DFT results

adsorbate-free Rh (111) facet, surface Rh atom (bonded to 9 Rh, and to Mg of the adsorbate; level with the adsorbate-free surface's top heavy atom; one of 3 alike) beside reacted MgCp2 (split into C5H5Mg (on Rh) and C5H5 (on Rh)), adsorbed at an areal density of 1.01/nm² by RPBE ΔSCF on r2SCAN+rVV10 geometries (remark: its lab check passed, but had no case like this; other products may be lower) -> Rh 3d5/2 core-level binding energy relative to EF (calibrated against one experimental peak) 306.79 eV, ΔBE(Rh 3d5/2) vs. the substrate peak -0.43 eV